Compound, Symmetry, Case, Method, Mean atomic volume [Å^3/atom]
tetragonal CdSnO2, P4mm, at a pressure of 4.5 GPa, PBE+D3(BJ), 15.2
FeNiB2, Amm2, -, MACE-MPA-0 (machine-learned potential), 7.8
trigonal ReSnS2Se2, P3m1, -, rev-vdW-DF2, 21.5
trigonal In4Se3S, P3m1, -, PET-OMat-S+D3(BJ) (machine-learned potential), 28.6
orthorhombic TiTaNb5Ru7, Amm2, +1% [100] uniaxial strain, PET-MAD-S 1.6 (machine-learned potential), 15.7
monoclinic TiPt3SSe7, Pm, -, PBE+D3(BJ), 20.2
cubic PtInTl, F-43m, -, DFT-LDA, 22.1
monoclinic Au4InSn, C2, +0.8% (001) biaxial strain, GGA-PBEsol, 19.4